First-principles data

At the r²SCAN level, In4Cu2Y3 in C2/m shows a mean Bader atomic volume of yttrium of 17.3 Å^3, a mean Bader atomic volume of copper of 21.2 Å^3 and a mean Bader atomic volume of indium of 28.1 Å^3.
At the r²SCAN+rVV10 level, ammonium hexachloroplatinate(IV) in Fm-3m shows a mean Bader atomic volume of nitrogen of 14.5 Å^3, a mean Bader atomic volume of hydrogen of 2.8 Å^3, a mean Bader atomic volume of platinum of 14.2 Å^3 and a mean Bader atomic volume of chlorine of 27.4 Å^3.
At the r²SCAN+rVV10 level, NiNbSe3 in P21/m shows a mean Bader atomic volume of nickel of 12.9 Å^3, a mean Bader atomic volume of niobium of 13.4 Å^3 and a mean Bader atomic volume of selenium of 27.0 Å^3.
At the r²SCAN+rVV10 level, SnK3Se3 in P21/c shows a mean Bader atomic volume of potassium of 22.9 Å^3, a mean Bader atomic volume of tin of 23.3 Å^3 and a mean Bader atomic volume of selenium of 45.4 Å^3.
According to r²SCAN, RhCeGe in Pnma has a mean Bader atomic volume of cerium of 20.1 Å^3, a mean Bader atomic volume of rhodium of 20.0 Å^3 and a mean Bader atomic volume of germanium of 18.4 Å^3.
At the r²SCAN+rVV10 level, thiophosphoryl trifluoride in P21/c shows a mean Bader atomic volume of phosphorus of 4.8 Å^3, a mean Bader atomic volume of sulfur of 36.8 Å^3 and a mean Bader atomic volume of fluorine of 16.0 Å^3.
At the r²SCAN level, V6PtSi in Pm-3 shows a mean Bader atomic volume of vanadium of 11.0 Å^3, a mean Bader atomic volume of platinum of 22.0 Å^3 and a mean Bader atomic volume of silicon of 18.1 Å^3.
According to r²SCAN, AgInCr4Se8 in F-43m has a mean Bader atomic volume of silver of 23.1 Å^3, a mean Bader atomic volume of indium of 21.2 Å^3, a mean Bader atomic volume of chromium of 11.0 Å^3 and a mean Bader atomic volume of selenium of 28.1 Å^3.
At the r²SCAN level, Cu2PdNi in Pmmn shows a mean Bader atomic volume of nickel of 11.2 Å^3, a mean Bader atomic volume of palladium of 15.4 Å^3 and a mean Bader atomic volume of copper of 11.1 Å^3.
At the r²SCAN level, BaVO5SeF in Pbca shows a mean Bader atomic volume of barium of 24.0 Å^3, a mean Bader atomic volume of vanadium of 6.6 Å^3, a mean Bader atomic volume of selenium of 16.2 Å^3, a mean Bader atomic volume of oxygen of 15.3 Å^3 and a mean Bader atomic volume of fluorine of 13.7 Å^3.
According to r²SCAN, Ga3CoY8 in P63mc has a mean Bader atomic volume of yttrium of 19.4 Å^3, a mean Bader atomic volume of cobalt of 34.8 Å^3 and a mean Bader atomic volume of gallium of 38.3 Å^3.
According to r²SCAN, Fe6TaTi5 in Cmmm has a mean Bader atomic volume of titanium of 9.7 Å^3, a mean Bader atomic volume of tantalum of 14.6 Å^3 and a mean Bader atomic volume of iron of 15.8 Å^3.
According to r²SCAN+U, Pu3Rb5O12 in P-62m has a mean Bader atomic volume of rubidium of 24.6 Å^3, a mean Bader atomic volume of plutonium of 14.7 Å^3 and a mean Bader atomic volume of oxygen of 16.4 Å^3.
According to r²SCAN, Al2CuRh4Sc in P4/mmm has a mean Bader atomic volume of scandium of 9.0 Å^3, a mean Bader atomic volume of rhodium of 19.6 Å^3, a mean Bader atomic volume of copper of 10.7 Å^3 and a mean Bader atomic volume of aluminum of 6.2 Å^3.
According to r²SCAN+rVV10, C11H12N2OS in P-1 has a mean Bader atomic volume of carbon of 9.0 Å^3, a mean Bader atomic volume of hydrogen of 6.3 Å^3, a mean Bader atomic volume of oxygen of 16.8 Å^3, a mean Bader atomic volume of nitrogen of 14.2 Å^3 and a mean Bader atomic volume of sulfur of 22.5 Å^3.
According to r²SCAN, SnCrSe3 in R-3 has a mean Bader atomic volume of chromium of 10.9 Å^3, a mean Bader atomic volume of tin of 21.2 Å^3 and a mean Bader atomic volume of selenium of 28.9 Å^3.
At the r²SCAN+U+rVV10 level, VNICl3 in P-1 shows a mean Bader atomic volume of vanadium of 8.1 Å^3, a mean Bader atomic volume of nitrogen of 15.5 Å^3, a mean Bader atomic volume of iodine of 41.5 Å^3 and a mean Bader atomic volume of chlorine of 28.3 Å^3.
At the r²SCAN level, Rh4NiFe3 in Pmmm shows a mean Bader atomic volume of iron of 10.1 Å^3, a mean Bader atomic volume of nickel of 10.8 Å^3 and a mean Bader atomic volume of rhodium of 16.1 Å^3.
According to r²SCAN, InNb4C2As in P-6m2 has a mean Bader atomic volume of niobium of 13.5 Å^3, a mean Bader atomic volume of indium of 24.0 Å^3, a mean Bader atomic volume of carbon of 11.8 Å^3 and a mean Bader atomic volume of arsenic of 19.6 Å^3.
At the r²SCAN level, Sn4Cu2Y3 in C2/m shows a mean Bader atomic volume of yttrium of 17.3 Å^3, a mean Bader atomic volume of copper of 16.4 Å^3 and a mean Bader atomic volume of tin of 31.0 Å^3.
At the r²SCAN level, Sr5W3O14 in Cc shows a mean Bader atomic volume of strontium of 16.8 Å^3, a mean Bader atomic volume of tungsten of 8.8 Å^3 and a mean Bader atomic volume of oxygen of 14.7 Å^3.
According to r²SCAN, Pd4RhY5 in P4/mmm has a mean Bader atomic volume of yttrium of 15.3 Å^3, a mean Bader atomic volume of rhodium of 26.6 Å^3 and a mean Bader atomic volume of palladium of 27.0 Å^3.
According to r²SCAN, Ga5AgTi4 in P4/mmm has a mean Bader atomic volume of titanium of 11.9 Å^3, a mean Bader atomic volume of silver of 17.4 Å^3 and a mean Bader atomic volume of gallium of 18.3 Å^3.
According to r²SCAN+rVV10, MgAsS3 in C2/m has a mean Bader atomic volume of magnesium of 5.8 Å^3, a mean Bader atomic volume of arsenic of 14.7 Å^3 and a mean Bader atomic volume of sulfur of 29.5 Å^3.